amorphous InGaZnO<sub>4</sub>, In atom (neighbours O at 2.08, 2.10, 2.14, 2.17 and 2.20 Å; nearest metal Ga at 3.04 Å; 5.9 Å from the defect) at an O vacancy holding one H (charge 0; as H on metal; the missing O was bonded to 1 In, 1 Ga and 1 Zn; nearest metals Ga at 1.8 Å, In at 2.0 Å, Zn at 2.5 Å, Zn at 2.8 Å and Ga at 3.6 Å) by r2SCAN (remark: a learned potential made the glass; it may ionize in a larger cell; this form is never the stable one in HSE06) → s-projected atomic spin population (PAW sphere) 0.004 electrons, p spin population ρ<sub>p</sub> inside the atom's PAW sphere 0.001 electrons, d spin density integrated over the atom's PAW sphere 0.000 electrons
OH-covered amorphous SiO<sub>2</sub> (4.1 nm⁻²), etch step (*O)3Si(OH) + HF(g) → (*O)3SiF + H2O(g) (HF replacing OH), Si site with initial Si–O bond lengths of 1.59, 1.61, 1.64 and 1.65 Å, cell area 1.45 nm² by RPBE//r²SCAN+rVV10 (remark: r2SCAN+rVV10 missed its lab check on barriers; a lower path may exist; one patch of a glass that a learned potential made; one site of one small amorphous model; the surface is metastable, as it has a lower form) → E<sub>a</sub> from the adsorbed state 1.52 eV, transition-state energy relative to the separated reactants 1.09 eV, energy barrier of the back reaction from the adsorbed products 1.53 eV